Compound & Space group & experiment & Theory & Remark & Result \\
\hline
zircon-type ZrSiO4 & - & bulk modulus 223.9 GPa (zircon, 298 K, adiabatic) & r2SCAN+rVV10 & - & bulk modulus 232 GPa \\
KAg11V4O16 & Pbca & - & LAK & - & energy of formation -1.51 eV per atom \\
calomel (HgCl) & - & - & HSE & the highest of several in any direction & LO phonon at Γ 301 cm⁻¹ \\
K2CuGa3Se6 & C2/c & - & MS2 & - & energy of formation -0.83 eV per atom \\